Calculated properties

r2SCAN predicts that Cl on O's site next to Ga on Zr's site in monoclinic ZrO2 in P21/c (charge -2, on the O site with 3 Zr at 2.05 to 2.16 Å) (remark: such values missed their lab check) has an initial-state O 1s core-level binding energy shift relative to the pristine crystal for an atom 2.2 Å from the defect center of -0.16 eV, an initial-state O 1s core-level binding energy shift relative to the pristine crystal for an atom 2.5 Å from the defect center of -0.78 eV, an initial-state O 1s core-level binding energy shift relative to the pristine crystal for an atom 2.9 Å from the defect center of -0.25 eV, an initial-state O 1s core-level binding energy shift relative to the pristine crystal for an atom 3.0 Å from the defect center of -1.05 eV, an initial-state O 1s core-level binding energy shift relative to the pristine crystal for an atom 3.1 Å from the defect center of -0.82 eV and an initial-state O 1s BE shift vs. pristine bulk (one atom at 3.4 Å from the defect center, lower-valued of 2 distinct environments there) of -0.42 eV.
r2SCAN gives calcium at the yttrium position paired with a vacant oxygen site (CaY–VO) in C-type yttrium oxide (charge state -1, at the Y site with 6 O neighbors at 2.28 Å) (remark: such values missed their lab check) an initial-state O 1s core-level binding energy shift relative to the pristine crystal for an atom 3.8 Å from the defect center of -0.18 eV.
r2SCAN gives tin at the hafnium position paired with strontium at the hafnium position (SnHf–SrHf) in monoclinic hafnium oxide in P2₁/c (net charge -2 e) (remark: such values missed their lab check) an initial-state O 1s core-level binding energy shift relative to the pristine crystal for an atom 4.3 Å from the defect center of -0.83 eV.
r2SCAN gives chlorine at the oxygen position paired with zinc at the aluminum position (ClO–ZnAl) in alpha-alumina (net charge 0 e) (remark: such values missed their lab check) an initial-state O 1s core-level binding energy shift relative to the pristine crystal for an atom 3.7 Å from the defect center of 0.12 eV, an initial-state O 1s core-level binding energy shift relative to the pristine crystal for an atom 3.9 Å from the defect center of 0.15 eV, an initial-state O 1s core-level binding energy shift relative to the pristine crystal for an atom 4.3 Å from the defect center of -0.20 eV, an initial-state O 1s core-level binding energy shift relative to the pristine crystal for an atom 4.8 Å from the defect center of 0.32 eV and an initial-state O 1s core-level binding energy shift relative to the pristine crystal for an atom 5.0 Å from the defect center of -0.23 eV.
r2SCAN predicts that La on Sr's site next to a vacancy of Ti in tetragonal SrTiO3 in I4/mcm (charge -3) (remark: such values missed their lab check) has an average initial-state O 1s core-level shift (CLS, binding-energy scale) from pristine bulk for 2 atoms in the shell 1.7 Å from the defect center, lower in value of the shell's 2 environments of -0.45 eV, an initial-state chemical shift of the oxygen 1s binding energy, referenced to the perfect lattice, for the atom with the higher value of 2 distinct kinds lying 1.7 Å from the centre of the defect of -0.41 eV, an initial-state O 1s core-level binding energy shift relative to the pristine crystal for an atom 3.1 Å from the defect center of 0.04 eV, an average initial-state O 1s core-level shift (CLS, binding-energy scale) from pristine bulk for 3 atoms in the shell 3.2 Å from the defect center, lower in value of the shell's 2 environments of -0.55 eV, an initial-state O 1s core-level binding energy shift relative to the pristine crystal, averaged over 2 atoms at 3.2 Å from the defect center (higher value of 2 inequivalent site types at that distance) of 0.04 eV and an initial-state O 1s core-level binding energy shift relative to the pristine crystal for an atom 3.4 Å from the defect center of -0.11 eV.
r2SCAN gives boron at the silicon position paired with lanthanum at the hafnium position (BSi–LaHf) in hafnon (hafnium silicate) (net charge 0 e) (remark: such values missed their lab check) an average initial-state O 1s core-level shift (CLS, binding-energy scale) from pristine bulk for 2 atoms in the shell 3.1 Å from the defect center, lower in value of the shell's 2 environments of -0.46 eV, an initial-state chemical shift of the oxygen 1s binding energy, referenced to the perfect lattice, for the atom with the higher value of 2 distinct kinds lying 3.1 Å from the centre of the defect of 0.02 eV, an initial-state O 1s core-level binding energy shift relative to the pristine crystal for an atom 4.0 Å from the defect center of -0.44 eV, an initial-state O 1s core-level binding energy shift relative to the pristine crystal for an atom 4.2 Å from the defect center of -0.32 eV, an initial-state O 1s core-level binding energy shift relative to the pristine crystal for an atom 4.6 Å from the defect center of 0.43 eV and an initial-state O 1s core-level binding energy shift relative to the pristine crystal for an atom 4.8 Å from the defect center of -0.02 eV.
r2SCAN gives aluminum at the indium position paired with tungsten at the indium position (AlIn–WIn) in bixbyite indium oxide (q = +3, 6-fold coordinated In site, host In–O bond lengths 2.13–2.23 Å) (remark: such values missed their lab check) an initial-state O 1s core-level binding energy shift relative to the pristine crystal for an atom 1.1 Å from the defect center of 1.33 eV, an initial-state O 1s core-level binding energy shift relative to the pristine crystal for an atom 1.5 Å from the defect center of 1.91 eV, an initial-state O 1s core-level binding energy shift relative to the pristine crystal for an atom 2.3 Å from the defect center of 0.92 eV, an initial-state O 1s core-level binding energy shift relative to the pristine crystal for an atom 2.6 Å from the defect center of 0.90 eV, an initial-state O 1s core-level binding energy shift relative to the pristine crystal for an atom 2.8 Å from the defect center of 2.02 eV and an initial-state O 1s BE shift vs. pristine bulk (one atom at 2.9 Å from the defect center, lower-valued of 2 distinct environments there) of 1.47 eV.
r2SCAN predicts that zirconium at the lanthanum position paired with a vacant lanthanum site (ZrLa–VLa) in hexagonal lanthanum oxide (net charge -2 e) (remark: such values missed their lab check) has an initial-state chemical shift of the oxygen 1s binding energy, referenced to the perfect lattice, for the atom with the higher value of 2 distinct kinds lying 4.7 Å from the centre of the defect of -0.28 eV.
r2SCAN gives N on O's site next to Zr on Sc's site in cubic Sc2O3 in Ia-3 (charge 0, on the Sc site with 6 O at 2.08 to 2.16 Å) (remark: such values missed their lab check) an initial-state O 1s core-level binding energy shift relative to the pristine crystal for an atom 3.4 Å from the defect center of -0.08 eV, an initial-state O 1s core-level binding energy shift relative to the pristine crystal for an atom 3.5 Å from the defect center of -0.04 eV and an initial-state O 1s core-level binding energy shift relative to the pristine crystal for an atom 4.2 Å from the defect center of -0.06 eV.
r2SCAN gives Ca on Ga's site next to Cl on O's site in beta-Ga2O3 in C2/m (charge 0, on the Ga site with 6 O at 1.94 to 2.07 Å and the O site with 3 Ga at 1.84 to 1.94 Å) (remark: such values missed their lab check) an initial-state O 1s core-level binding energy shift relative to the pristine crystal for an atom 3.4 Å from the defect center of -0.54 eV, an initial-state O 1s BE shift vs. pristine bulk (one atom at 3.8 Å from the defect center, lower-valued of 2 distinct environments there) of 0.08 eV, an initial-state chemical shift of the oxygen 1s binding energy, referenced to the perfect lattice, for the atom with the higher value of 2 distinct kinds lying 3.8 Å from the centre of the defect of 0.31 eV, an initial-state O 1s BE shift vs. pristine bulk (one atom at 3.9 Å from the defect center, lower-valued of 2 distinct environments there) of -0.12 eV and an initial-state chemical shift of the oxygen 1s binding energy, referenced to the perfect lattice, for the atom with the higher value of 2 distinct kinds lying 3.9 Å from the centre of the defect of 0.23 eV.
r2SCAN predicts that aluminum at the zirconium position paired with yttrium at the hafnium position (AlZr–YHf) in ordered Hf₀.₅Zr₀.₅O₂ in Pc (defect with net charge 0 in the polar orthorhombic polymorph, (001) planes occupied alternately by hafnium and zirconium) (remark: such values missed their lab check) has an initial-state O 1s core-level binding energy shift relative to the pristine crystal for an atom 4.0 Å from the defect center of -0.15 eV.